DFT results

| crystal | space group | system | theory | result | measured |
|---|---|---|---|---|---|
| K2ScH5 | P4/mmm | on the lattice of K2AlH5 | PBEsol | c33 118.6 GPa; c44 16.45 GPa; VRH Poisson's ratio 0.302; speed of sound (longitudinal, polycrystalline) 5.524 km/s; shear sound speed (polycrystalline) 2.943 km/s; Debye temperature (elastic) 397.4 K | - |
| Zn₄Rh₈CdMgGe₂ | I4/mmm | - | PBEsol | c33 257.2 GPa; c44 103.9 GPa; VRH Poisson's ratio 0.305; speed of sound (longitudinal, polycrystalline) 5.418 km/s; shear sound speed (polycrystalline) 2.872 km/s; Debye temperature (elastic) 399.3 K | - |
| Ga₂Os₂LaC | P4/mmm | - | HSE06 | c33 253.8 GPa; c44 93.00 GPa; VRH Poisson's ratio 0.236; speed of sound (longitudinal, polycrystalline) 5.352 km/s; shear sound speed (polycrystalline) 3.147 km/s; Debye temperature (elastic) 411.4 K | - |
| Ga₄SbSe₃ | I4/mmm | - | r2SCAN | c33 118.5 GPa; c44 29.52 GPa; VRH Poisson's ratio 0.297; speed of sound (longitudinal, polycrystalline) 4.185 km/s; shear sound speed (polycrystalline) 2.250 km/s; Debye temperature (elastic) 269.9 K | - |
| RuZr₆Si₂ | P6̄2m | - | HSE06 | c33 162.4 GPa; c44 70.21 GPa; VRH Poisson's ratio 0.307; speed of sound (longitudinal, polycrystalline) 5.589 km/s; shear sound speed (polycrystalline) 2.947 km/s; Debye temperature (elastic) 364.3 K | - |
| Pd₆Ta₇ | R3̄m | - | r2SCAN | c33 386.5 GPa; c44 75.39 GPa; VRH Poisson's ratio 0.309; speed of sound (longitudinal, polycrystalline) 4.950 km/s; shear sound speed (polycrystalline) 2.600 km/s; Debye temperature (elastic) 340.2 K | - |
| Al₃GaP₃As | P3m1 | - | PBEsol+D3(BJ) | c33 174.9 GPa; c44 34.35 GPa; VRH Poisson's ratio 0.288; Vickers hardness HV from an empirical formula 6.518 GPa; speed of sound (longitudinal, polycrystalline) 6.729 km/s; shear sound speed (polycrystalline) 3.669 km/s | - |
| CdSe | P6₃/mmc | initial structure: NiAs type | LDA | c33 130.5 GPa; c44 13.96 GPa; VRH Poisson's ratio 0.394; speed of sound (longitudinal, polycrystalline) 3.802 km/s; shear sound speed (polycrystalline) 1.591 km/s; Debye temperature (elastic) 190.3 K | CdSe (P63mc): Poisson's ratio 0.37, longitudinal speed of sound 3.86 km/s (single crystal, 300 K, piezoelectrically active mode), transverse speed of sound 1.54 km/s (300 K), Debye temperature 181 K |
| ordered Si₀.₅Ge₀.₅ | P6₃mc | - | PBEsol | c33 179.2 GPa; c44 48.89 GPa; VRH Poisson's ratio 0.215; Vickers hardness HV from an empirical formula 8.612 GPa; speed of sound (longitudinal, polycrystalline) 6.317 km/s; shear sound speed (polycrystalline) 3.805 km/s | - |
| TlSbTe₂ | R3m | - | r2SCAN | c33 46.97 GPa; c44 16.17 GPa; VRH Poisson's ratio 0.277; speed of sound (longitudinal, polycrystalline) 2.692 km/s; shear sound speed (polycrystalline) 1.496 km/s; Debye temperature (elastic) 152.1 K | - |
| Ca3SO6 | R-3 | - | WC | c33 249.9 GPa; c44 43.40 GPa; VRH Poisson's ratio 0.341; speed of sound (longitudinal, polycrystalline) 7.497 km/s; shear sound speed (polycrystalline) 3.679 km/s; Debye temperature (elastic) 550.0 K | - |
| GaMo₃Nb₃Ge | R3 | at the lattice parameters of Nb₃Mo₃SnGe | r2SCAN | c33 280.5 GPa; c44 102.7 GPa; VRH Poisson's ratio 0.276; speed of sound (longitudinal, polycrystalline) 5.830 km/s; shear sound speed (polycrystalline) 3.241 km/s; Debye temperature (elastic) 420.3 K | - |